compound & symmetry & system & functional & remark & result \\
\hline
Pd-doped (20$\bar{2}$1)[1$\bar{2}$10] symmetric tilt GB in hcp Ru & - & Ru substitutional site, 2.4 Å off the boundary plane, 1 solute/0.72 nm² & r2SCAN & this method missed its lab check & segregation energy relative to a substitutional site in bulk Ru (negative = favorable segregation) -0.07 eV \\
AlI3 adsorbed on Al/Ir-terminated IrAl(110) precovered with 2.9 CH2CHCH2 per nm² & - & 1.02 nm² cell & r2SCAN+rVV10//rev-vdW-DF2 & the same calculation in rev-vdW-DF2 missed its lab check on clean surfaces & E$_{ads}$ (negative if bound) -2.94 eV \\
vanadium- and nitrogen-doped TiO$_2$ anatase (1 V in place of titanium and 1 N in place of oxygen in 16 formula units) & - & most favorable arrangement found, no external stress & HSE06 on r2SCAN+rVV10 geometries & the same calculation in r2SCAN+rVV10 missed its lab check; these methods wrongly put other TiO2 phases below rutile & ΔE vs. rutile -86.3 meV per formula unit \\
Q³ α-cristobalite SiO$_2$(101) surface (4.9 SiOH nm⁻²) & - & band of the Si-O stretch of OH bonded to Si (mixed with the bend of OH bonded to Si; motion of the slab's own bonds; 5 modes per cell) at the reacting site before the step O-H* + Hf(OEt)4 → O-Hf(OEt)3* + EtOH, lateral cell size 1.6 nm² & PBEsol & not checked against measurements & IR intensity per cell from the dynamic dipole normal to the surface 300 km/mol \\
reaction RuCp2* → Ru(Cp)* + (Cp)* on Al-terminated RuAl(100) precovered with 14.9 Al per nm² & - & simulation cell of 1.61 nm² in the surface plane & harmonic transition-state theory on r2SCAN+rVV10//rev-vdW-DF2 & the same calculation in rev-vdW-DF2 missed its lab check on clean surfaces' barriers; the layer is metastable; DFT didn't follow the whole path; may be too fast, as any rise to the separated fragments isn't counted & log10 of the forward rate constant in s⁻¹ at 200 °C 11.9; log10 of the forward rate constant in s⁻¹ at 300 °C 12.1; log10 of the forward rate constant in s⁻¹ at 400 °C 12.2; log10 of the reaction probability per gas-surface collision at 300 °C 0.0 \\
GaP & - & Be$_\text{Ga}$ & r2SCAN & - & d$_{min}$(Be–P), q = -1 2.21 angstrom; distance of the Be atom from the lattice site, charge -1 0.04 angstrom \\
(0001) surface of α-Al$_2$O$_3$, hydroxylated with 15.3 bridging OH per nm² & - & reaction O-H* + Nb(OEt)5 → O-Nb(OEt)4* + EtOH (first ligand exchange), periodic cell with a 1.37 nm² cross section & HSE06-D3(BJ)//r2SCAN+rVV10 & - & energy of the slab's lowest unoccupied state relative to the vacuum level after reaction and removal of any gas-phase product -1.10 eV \\
beta-Ga2O3 & C2/m & Be on Ga's site next to Zr on Ga's site, charge 0, on the Ga site with 4 O at 1.84 to 1.87 Å and the Ga site with 6 O at 1.94 to 2.08 Å, atom: Be with 4 O at 1.62 to 1.74 Å, part of the defect & r2SCAN ΔSCF & such values missed their lab check, which had only other elements; functionals differ on Be's initial-state shifts & initial-state contribution to the Be 1s core-level shift relative to substitutional Be on the Ga site in charge state -1 0.55 eV; final-state contribution to the Be 1s core-level shift relative to Be on the Ga site in charge state -1 -0.04 eV \\
Si & Fd$\bar{3}$m & interstitial Zn at the perfect 60° dislocation, Burgers vector 1/2⟨110⟩, line along ⟨110⟩, glide plane (111), core structure: glide set, with a 5/7 ring and its core atoms paired along the line, one defect per 15.4 Å of line & r2SCAN & - & shortest interatomic distance to Zn at the core in charge state 0 2.67 angstrom; Löwdin charge on Zn at the dislocation core in charge state 0 0.82 e; distance of the lowest-energy site from the dislocation core centre, charge state 0 0.9 angstrom; excess Voronoi volume of its most stable site in the clean dislocation core, for charge state 0 6.4 % \\
a-Ga-Zn-O (cation ratio Ga:Zn = 2:1) & - & Ga atom (neighbours O at 1.83, 1.87 and 1.89 Å; nearest metal Zn at 2.75 Å; 1.82 Å from the defect) with the most spin in its sphere at an O vacancy (charge +1; the missing O was bonded to 2 Ga and 1 Zn; nearest metals Ga at 1.8 Å, Zn at 1.9 Å, Ga at 2.2 Å, Ga at 2.7 Å and Zn at 3.3 Å) & r2SCAN & a learned potential made the glass; this form is never the stable one in HSE06 & l = 0 component of the spin population in the atom's PAW augmentation sphere 0.113 electrons; on-site p spin magnetisation within the PAW radius 0.116 electrons; on-site d spin population (PAW sphere) 0.010 electrons \\
Si$_{0.5}$Ge$_{0.5}$(100) with all dimers as OH–Si–Ge–H, alternating in orientation along the row & - & I atom (in H2ISi; bonded to Si; accepting an H bond from O) of reacted SiH2I2 (split into H2ISi (on Ge) and I (on Si)), at a coverage of 0.82/nm² & r2SCAN on r2SCAN+rVV10 geometries & one random arrangement of the alloy; other products may be lower & Bader atomic charge q(I) in the electronic ground state -0.56 e; q$_{Bader}$(I) with the core hole (hole charge included) 0.10 e; change in adsorbate Bader electron population from the ground state to the core-hole state (overestimates electron transfer) 0.39 \\
4H-SiC & P63mc & Ga on Si's site next to interstitial O, 4H polytype, charge 0, spin 1/2, on the quasi-cubic site of Si, about Cs symmetry, nucleus: C with 1 O at 1.35 Å and 2 Si at 1.81 Å, with the most spin & HSE06 & - & ¹³C hyperfine tensor eigenvalue with the smallest absolute value 11.5 MHz; intermediate-magnitude principal value of the ¹³C hyperfine tensor 14.9 MHz; A(¹³C) principal value (largest in magnitude) 213 MHz; core-polarization contribution to the ¹³C isotropic hyperfine coupling constant -76.4 MHz \\
H$_2$F$_3$⁻-induced splitting of Si(OH)F$_2$-OSi(OH)$_3$ (SiO$_2$ model cluster) at its Si–O bond under aqueous conditions & - & extra explicit waters: 3, etchant: 1 M, mechanism: associative & PBE0-D3(BJ)/SMD//B3LYP-D4 & this method missed its lab check & Gibbs free energy of association of the separated reactants into the reactant complex at 25 °C -12.2 kJ/mol; ΔG‡(TS1) vs. separated reactants (Si–F formation, 25 °C) 17.1 kJ/mol; Gibbs free energy at 25 °C of adduct intermediate Int1 referenced to the infinitely separated reactants -6.6 kJ/mol; TS2 free energy referenced to the free reactants (H-transfer step, T = 25 °C) 0.4 kJ/mol; relative free energy at 25 °C of the adduct formed as the second intermediate, with the sum of the isolated reactants set to zero -12.5 kJ/mol; free energy of the third transition state (Si–F bond forming, hydrogen transfer) with respect to the isolated reactants at 25 °C 19.2 kJ/mol \\
MoC & P$\bar{6}$m2 & Sn$_\text{C}$ & optB86b-vdW on r2SCAN geometries & not checked against measurements & dissolution energy of Sn with bulk Sn and diamond as reference states 8.17 eV \\
ZrHfO$_4$ & Pc & Co$_\text{Hf}$, polar orthorhombic phase, Hf and Zr in alternate (001) planes, charge +1, spin 1, about C1 symmetry, nucleus: O with 1 Co at 1.89 Å, 1 Zr at 2.48 Å and 1 Hf at 2.55 Å, 1.89 Å from the atom with the most spin & PBEsol on HSE06 geometries & a lower, rearranged state exists; the ground state is unsure; another electronic state than HSE06's & a$_{iso}$(¹⁷O) -14.2 MHz; A$_{dip}$(¹⁷O) (A∥ = A$_{iso}$ + 2A_dip) -36.0 MHz; eQV_zz/h at the ¹⁷O nucleus -4.73 MHz; net spin within the atom's Voronoi cell 0.659 electrons \\
MgO & - & Hg$_\text{Mg}$, total magnetic moment 1 μB for q = -1 and 0 μB for q = -2 & r2SCAN & this method missed its lab check & charge-state transition level (−/2−) referenced to the VBM 5.06 eV; charge-state transition level (−/2−) under the CBM 0.63 eV \\
gas-phase abstraction Cu(hfac)(cod) + H → Cu(cyclo[CH2CH2CHCHCH2CHCHCH])(hfac) + H2 & - & cod: 1,5-cyclooctadiene, hfac: hexafluoroacetylacetonate & transition-state theory with Eckart tunneling on PBE0-D3(BJ)//ωB97X-D3(BJ) & not checked against measurements & log10(k$_∞$/cm³ molecule⁻¹ s⁻¹) at 100 °C -11.4; log10(k$_∞$/cm³ molecule⁻¹ s⁻¹) at 200 °C -11.2; log10(k$_∞$/cm³ molecule⁻¹ s⁻¹) at 300 °C -11.1; log10(k$_∞$/cm³ molecule⁻¹ s⁻¹) at 400 °C -11.0 \\
a bilayer of boron phosphide on WSSe (Se-W-S from the bottom) in AbA Ba stacking & - & sites lettered from the bottom, anions in capitals, strained to a common lattice & HSE06-D3(BJ) on r2SCAN+rVV10 geometries & not checked against measurements & Δφ (electrostatic potential in vacuum, above minus below) -701.9 mV \\
Zn-doped AlSb (F-43m, 5.4×10²⁰ cm⁻³, 3.12% of Al sites substituted) & - & periodically arranged neutral impurities, cell dimensions from r2SCAN+rVV10 for the undoped crystal, no spin-orbit interaction & r2SCAN & not checked against measurements & number of mobile holes per impurity atom 1 \\
gas-phase dissociative ionization e⁻ + PdCl2(tmeda) → PdCl2 + tmeda⁺ + 2 e⁻ & - & tmeda: tetramethylethylenediamine & r2SCAN-D4//ωB97X-D3(BJ) & not checked against measurements & reaction threshold energy from thermochemistry at 0 K 9.74 eV \\
ZnGaInO$_4$ & P2/m & (O$_\text{i}$–Al$_\text{Zn}$) defect complex, ordered cation arrangement, net magnetization 0 μB (q = +1), 1 μB (q = 0), local-minimum rather than ground-state structure for q = +1 & HISS & one charge is never the lowest (negative U) & ΔQ in the one-dimensional configuration coordinate diagram (+1/0) 3.98 amu^½ Å; largest shift in atomic position between the relaxed +1 and 0 charge states 0.53 angstrom \\
C & Fd$\bar{3}$m & (C$_\text{i}$–Al$_\text{C}$) defect complex, net charge -2, electron spin 1/2, roughly Cs local symmetry & r2SCAN on HSE06 geometries & - & total spin-up minus spin-down population of the Al atoms 0.00 electrons; total spin-up minus spin-down population of the C atoms 1.00 electrons \\
otherwise clean AlSb(110) surface & - & reaction PH3(g) + Cl* → PH2* + HCl(g) (exchange with a surface group; the molecule's H atom bonds to the surface group's Cl atom, and the rest of the molecule stays on the surface) at a surface Al atom, H adsorbed on a neighbouring Sb atom, 1.61 nm² slab cell & RPBE//r2SCAN+rVV10 & not checked against measurements; no saddle was found & forward reaction barrier from the adsorbed state 1.65 eV \\
hydroxylated wurtzite ZnO(0001), with 5.6 bridging OH per nm² & - & Hf atom (bonded to 4 Cl, and to O of the surface) of intact adsorbed HfCl4, coverage 0.92 per nm² & r2SCAN on r2SCAN+rVV10 geometries & the slab has an unscreened polarization field; a bond of the surface opens; less sure, as electrons probably drifted into a level that the hole pulls down & q$_{Bader}$(Hf) with the core hole (hole charge included) 2.42 e; change in adsorbate Bader electron population from the ground state to the core-hole state (overestimates electron transfer) 0.39 \\